* monoclinic TaScSr$_{2}$O$_{6}$ (C2/c): r2SCAN+D3(BJ) electron effective mass 0.69 electron masses
* rhombohedral Zn$_{3}$BeSe$_{4}$ (R3m): GGA-PBEsol electron effective mass 0.12 electron masses